Simulation summary

tetragonal SrTiO3 (I4/mcm), vacancy of Ti, charge -1, spin 1/2, about C1 symmetry, nucleus: Sr with 12 O at 2.50 to 2.94 Å, 2.5 Å from the atom with the most spin
functional: r²SCAN on HSE06 geometries
remark: this charge is never the stable one; the state is in doubt; some of the distortion may be the host's own; the isotropic part lacks core polarization
isotropic HFC of ⁸⁷Sr: 0.86 MHz
⁸⁷Sr anisotropic hyperfine coupling b (A∥ = a + 2b): -0.42 MHz